DFT results

MoW3Rh8 (space group P-1, no. 2) was studied in PBEsol, where its D(E) averaged from about 0.4 eV below to about 0.4 eV above E_F equals 0.739 states/eV per atom, its modulus of rigidity (Hill average) equals 158.3 GPa, its VRH-averaged elastic modulus E equals 406.7 GPa, its highest zone-center phonon frequency of the computed cell equals 268.4 cm-1, its energy relative to the Cm ordering equals 0.067 meV atom⁻¹ and its ν_VRH equals 0.284.

Within PBEsol, ZrIr2SiGe (space group I4mm, no. 107) (-1.5% uniaxial strain parallel to [001]) is found to have a D(E) averaged from about 0.4 eV below to about 0.4 eV above E_F of 0.361 states/eV per atom, an elastic strain energy of 3.319 meV atom⁻¹ and a uniaxial stress (tension positive) of -4.394 GPa.

AlGaB4 (space group Fmm2) was studied in r2SCAN, where its D(E) averaged from about 0.4 eV below to about 0.4 eV above E_F equals 0.131 states/eV per atom and its energy relative to the Immm ordering equals -5.233 meV atom⁻¹.

WMo4Ge3 (space group I4/mcm) was studied in PBEsol, where its D(E) averaged from about 0.4 eV below to about 0.4 eV above E_F equals 0.688 states/eV per atom.